Computed values

Rh4P4Se3S in R3 was studied in r²SCAN, where its calculated lowest direct bandgap equals 1.712 eV.
Within r²SCAN+D3(BJ), C8H6N2O2Te4 in P-1 (at 4 GPa) is found to have a unit cell dimension a of 3.748 angstrom, a b-axis length of 6.587 angstrom, a unit-cell edge length c of 11.26 angstrom, a ρ_calc of 4.230 g/cm³, a mean nearest-neighbor separation of 1.367 angstrom and a shortest H–X distance (X in the first shell) of 1.086 angstrom.
AlPt4CoRu2 in P4/mmm, #123 was studied in PBEsol (remark: not the ground state), where its electronic density of states near the Fermi level (within about 0.2 eV) equals 1.073 states/eV per atom, its spin polarisation of the electronic states near the Fermi level equals -14.36 %, its GH equals 122.9 GPa, its modulus of elasticity (Hill average) equals 319.6 GPa, its second-order elastic constant C11 equals 378.4 GPa and its second-order elastic constant C12 equals 235.2 GPa.
NaCrSe2 in R-3m was studied in WC, where its largest atomic spin magnetic moment equals 2.791 μB, its magneto-crystalline anisotropy energy per atom (positive values indicate an easy axis) equals 0.006 meV atom⁻¹, its MAE per unit volume (positive for easy-axis anisotropy) equals 0.050 MJ/m³ and its atomic orbital magnetic moment (most magnetic element) equals 0.000 μB. Measurements on it find an ordered moment of 2.36 μB (for Cr, powder neutron diffraction).
Within HSE06, cesium lead iodide in Cmcm, #63 is found to have a calculated lowest direct bandgap of 3.180 eV.
Bi2FeF8 in C2/m, #12 was studied in LDA, where its largest atomic spin magnetic moment equals 3.608 μB.
Within optB88-vdW, Sn3STe2 in Cm, #8 is found to have a min. optical phonon freq. at Γ (imag. as negative) of 42.67 cm^-1.
Cu2AgAsSe4 in P-42m, #111 was studied in r²SCAN (remark: doubtful: it relaxed to a cell whose proportions differ from the given one's by over 8%), where its V/N equals 21.7 A^3/atom.
NaZrPO5 in C2/c (+3.6% biaxial strain in the (001) plane) was studied in r²SCAN, where its V/N equals 13.4 A^3/atom.
NaLa2TlSe4 in P2/m was studied in HSE06 (remark: doubtful), where its me* equals 0.63 m0.
CaAg2I4 in C2/m, #12 was studied in r²SCAN, where its elastic-constant Debye temperature TD equals 104.5 K.
Within LDA, B1 cerium nitride is found to have an electronic density of states near the Fermi level (within about 0.2 eV) of 1.391 states/eV per atom and a Fermi-surface average of vF of 2.061 10⁵ m/s.
Nb2TaSiGe5 in C2 (+2.4% biaxial strain in the (001) plane) was studied in PBEsol+DMFT, where its largest long-lived d-shell local moment in the paramagnetic state equals 0.098 μB, its instantaneous d-shell moment (maximum over sites) equals 1.728 μB and its mass enhancement m*/m equals 1.051.
Within CHGNet 0.3.0+D3(BJ) (machine-learned potential), C16H20S2 in P-1, #2 (at 4 GPa) (remark: without LO-TO splitting) is found to have a maximum zone-center phonon frequency (no LO-TO splitting) of 3179 cm^-1.
Within BEEF-vdW, Sn4PdAu in I-4m2, #119 is found to have a V/N of 24.8 A^3/atom.
Te2O2SeS in Pm (-2% biaxial strain in the (001) plane) was studied in LDA, where its calculated lowest direct bandgap equals 1.759 eV.
TlLiZnS2 in I-4m2 was studied in LDA, where its calculated lowest direct bandgap equals 1.689 eV.
PtPd3V4 in Fmm2, #42 was studied in SOGGA, where its formation enthalpy equals -0.30 eV per atom.
Al4TeSe5 in C2 was studied in r²SCAN, where its calculated lowest direct bandgap equals 1.458 eV.
VMn2Ge in P4/mmm (-2.4% biaxial strain in the (100) plane) was studied in MACE-MPA-0 (machine-learned potential), where its V/N equals 11.9 A^3/atom.
Within LDA, tin selenide in I4/mmm, #139 is found to have an electronic density of states near the Fermi level (within about 0.2 eV) of 0.198 states/eV per atom and a Fermi-surface average of vF of 4.938 10⁵ m/s.
Ta2MoGe2Si4 in C2 (at 12 GPa) was studied in r²SCAN, where its electronic density of states near the Fermi level (within about 0.2 eV) equals 0.289 states/eV per atom.
Ti2HfS6 in P-31m, #162 was studied in MACE-MPA-0+D3(BJ) (machine-learned potential), where its V/N equals 19.8 A^3/atom.
Within HSE06, CuAg2PS4 in I-42m, #121 is found to have a calculated lowest direct bandgap of 2.069 eV and a median energy of optical excitations of 5.492 eV.